Computed values

When a neutral selenium antisite on the zinc site in pyrite-type ZnSe2 (Pa-3) (24-atom cell, Zn-rich growth conditions) is calculated with MACE-MPA-0 (machine-learned potential), the formation energy E_f is 2.5 eV.

When the neutral carbon vacancy (next to 3 Ta and 3 W) in Ta3WC2 (P3m1) (24-atom supercell, referenced to the pure elements) is calculated with DFT (PBEsol), the formation energy E_f is 2.7 eV.

When a neutral interstitial copper atom in Mg2TiGeO6 (R3) (40-atom supercell, referenced to the pure elements) is calculated with MACE-MPA-0 (machine-learned potential), the formation energy E_f is 3.1 eV.

We ran r2SCAN meta-GGA on a neutral H interstitial in YAlO3 (R32) (40-atom cell, from the pure elements) (remark: doubtful: it includes the strain energy of another functional's geometry) and found that its formation energy E_f is 2.3 eV.

When a neutral indium antisite on the gallium site in InGaAl2N4 (I-4) (40-atom supercell, referenced to the pure elements) is calculated with PBE+D3(BJ) (remark: doubtful: it includes the strain energy of another functional's geometry), the formation energy E_f is 1.4 eV.

When the neutral selenium vacancy in a sheet of WSeTe (36-atom supercell, referenced to the pure elements) is calculated with r2SCAN meta-GGA, the formation energy E_f is 3.3 eV.

We ran r2SCAN meta-GGA on the neutral tellurium vacancy (next to 2 Bi and 1 Sb) in a sheet of BiSbSeTe2 (20-atom supercell, referenced to the pure elements) (remark: doubtful: it includes the strain energy of another functional's geometry) and found that its formation energy E_f is 1.5 eV.

When a neutral In vacancy in InGa3Se4 (P21/m) (32-atom cell, from the pure elements) is calculated with PBE+D3(BJ), the formation energy E_f is 2.2 eV.

When the neutral phosphorus vacancy (site 3 of 3) in In4Ga2P3As3 (Cm) (36-atom supercell, referenced to the pure elements) is calculated with SevenNet-0 (machine-learned potential), the formation energy E_f is 1.8 eV.

When a neutral Ir vacancy in Ta2NbIr (Fm-3m) (32-atom cell, from the pure elements) is calculated with r²SCAN+rVV10 (remark: doubtful: it includes the strain energy of another functional's geometry), the formation energy E_f is 5.3 eV.

When a neutral ruthenium antisite on the copper site in RuCuAl4 (R-3m) (24-atom supercell, referenced to the pure elements) is calculated with LAK (remark: doubtful: it includes the strain energy of another functional's geometry), the formation energy E_f is -0.4 eV.

When a neutral carbon self-interstitial in Nb2CN (Imm2) (32-atom supercell, referenced to the pure elements) is calculated with r2SCAN meta-GGA (remark: doubtful: it includes the strain energy of another functional's geometry), the formation energy E_f is 1.5 eV.